[r2SCAN+rVV10] clean ruthenium (0001) surface, bis(ethylcyclopentadienyl)ruthenium adsorbed on a full inhibitor layer of 1,2,4-triazole (bound by triazole → C2H3N3*; 3.8 per nm²), less one molecule per cell,, 1.57 nm² of surface per supercell: shortest distance from the molecule's H to the surface's Ru = 2.62 Å, height of the precursor's Ru above the undisturbed layer's top heavy atom = 3.3 Å, net Bader charge of the adsorbed molecule = -0.03 e